DFT results

Task: estimate the DFT-r2SCAN result for heavily Ga-doped 4H-SiC (P6_3mc) with 2.78% substitution on the C sublattice (1.3×10²¹ cm⁻³) (ordered neutral h-site dopants, 4 Si neighbors, undoped-host lattice (r2SCAN), site sym. 3m, w/o SOC) (remark: not checked against measurements; another form is close in energy, and other methods may prefer it; the valence band edge is ill-defined).
Answer: theoretical mean energy of the majority-spin Ga p level in the gap (above the valence band edge) 0.71 eV, theoretical bottom of the majority-spin Ga p level in the gap (above the valence band edge) 0.12 eV, theoretical top of the majority-spin Ga p level in the gap (above the valence band edge) 1.28 eV, degree of filling of the majority-spin gallium p level in the forbidden gap 98 % and share on Ga of the majority-spin Ga p level in the gap 30 %